Computed values

HSE gives one Cl atom replacing one O atom in a-InGaZnO4 at a reduced density of 4.75 g/cm³ (at an O site originally bonded to Ga at 1.81 Å, In at 2.05 Å, In at 2.21 Å) (remark: a learned potential made the glass; not checked against measurements; one site in one model; may include the glass's own relaxation; the ion has left its site, so it's more like an interstitial near a neutral vacancy) a trap depth E_c − E_t (+/-) of 0.24 eV.